At the DFT-HSE06 level, the (110) surface of PtCu2Al in F-43m (4.2 Å film) shows an electron work function of 4.74 eV.
At the DFT-HSE06 level, tetragonal Y<sub>4</sub>AuAl<sub>3</sub>(110) in P4/mmm, #123 (thickness t = 7.6 Å) shows an electronic density of states near the Fermi level (within about 0.2 eV) of 0.688 states/eV per atom.
At the DFT (LDA) level, a (001) film of AuBiTe (about 10 Å thick (on the ordered crystal's own axes), with In for the outermost Bi) shows an electron work function of 4.71 eV.
At the HSEsol level, Ag2Cr2TiSe6 in P-31m shows a magnetic moment per atom of 0.55 μB/atom.
According to r2SCAN+D3(BJ), In-site Pb (6-fold site) in hexagonal ZnIn<sub>2</sub>S<sub>4</sub> in P-3m1, #164 (substituted fraction x = 1/12) has an a-axis length of 3.899 Å, a unit cell dimension c of 24.75 Å, an average nearest-neighbor distance at the 6-coordinate dopant site of 2.826 Å and a ΔV<sub>atom</sub>/V<sub>atom</sub> of 0.844 %.
At the DFT (LDA) level, a neutral Sb vacancy (site 2 of 7) in monoclinic Ga<sub>6</sub>AlSb<sub>7</sub> in Cm, #8 (42-atom supercell, referenced to the pure elements) (remark: doubtful: it includes the strain energy of another functional's geometry) shows an energy of formation of 3.11 eV.
At the DFT-r2SCAN level, orthorhombic MgNb<sub>2</sub>S<sub>4</sub>(001) in Pnnm, #58 (thickness t = 8.4 Å) shows a mean nearest-neighbor separation of 2.431 Å, a slab thickness between the outermost nuclei of 7.371 Å and a shortest interatomic contact of 2.362 Å.
According to HISS, the (110) surface of PbClBr in Pnma (7.8 Å film) (remark: doubtful: it includes the strain energy of another functional's geometry) has a surface energy σ of 0.14 J/m².
According to DFT-PBEsol, V4AuAlC2 in P-6m2 (remark: without LO-TO splitting) has a maximum zone-center phonon frequency (no LO-TO splitting) of 728 cm^-1.
According to r2SCAN+SOC, V substituting for Ta (site 1 of 2) in Hf3Ta2NbC6 in P3m1 (1 in 6) has a substitutional energy of 0.79 eV.
At the rev-vdW-DF2 level, a sheet of In2TeSe in P63mc (1 layer) shows a theoretical lowest direct bandgap of 1.047 eV.
At the DFT-r2SCAN level, rhombohedral NaAcPo<sub>2</sub>(11-20) in R-3m, #166 (thickness t = 7.2 Å) shows an ionization potential (IP) of 4.06 eV.